Computed values

1. reaction Co(acac)* + H* → Co* + Hacac* on Si-terminated CoSi2(111), Hacac: acetylacetone (enol), acac: acetylacetonate: rev-vdW-DF2 (remark: this method missed its lab check) E<sub>a</sub> relative to separately adsorbed reactants 1.09 eV
2. surface step CH<sub>3</sub>C(O)<sub>2</sub>CHC(CH)O* + O* → CH<sub>3</sub>C(O)<sub>2</sub>CHC(C)O* + OH* on the (10-11) face of ruthenium: optB88-vdW//rev-vdW-DF2 (remark: the same calculation in rev-vdW-DF2 missed its lab check) E<sub>a</sub> relative to separately adsorbed reactants 1.69 eV
3. formation of TiBr* and HBr* from TiBr<sub>2</sub>* and H* on the silicon-terminated TiSi(210) surface (indexed with b < c < a): rev-vdW-DF2 (remark: this method missed its lab check; the saddle is mainly another motion than the bond's breaking) E<sub>a</sub> relative to separately adsorbed reactants 2.60 eV
4. reaction of adsorbed EtCp with adsorbed O to form cyclo[C(CHCH<sub>3</sub>)CHCHCHCH]* and OH* on the Ir(211) surface: optB88-vdW//rev-vdW-DF2 (remark: the same calculation in rev-vdW-DF2 missed its lab check) E<sub>a</sub> relative to separately adsorbed reactants 1.64 eV